Calculated properties

MgO, lithium incorporated on the magnesium sublattice neighboring a magnesium vacancy defect, most stable configuration of each charge state by HSE06 (remark: the supercell may bias an open shell's anisotropy; a charge isn't stable at this strain; not checked against measurements) → ΔE_f at +2% biaxial strain in the (001) plane, lowest-energy defect orientation, q = -1, E_F = E_VBM -151 meV
zinc-blende SiGe [F-43m], vacancy of Si next to interstitial H, an ordered alloy, in its lowest form at each charge by HSE06 (remark: a charge isn't stable at this strain; not checked against measurements) → ΔE_f at +2% biaxial strain in the (001) plane, lowest-energy defect orientation, q = +1, E_F = E_VBM 95 meV
Si, aluminum at a substitutional site neighboring boron at a substitutional site, most stable configuration of each charge state by HSE06 (remark: a charge isn't stable at this strain) → ΔE_f at +2% biaxial strain in the (001) plane, lowest-energy defect orientation, q = 0 85 meV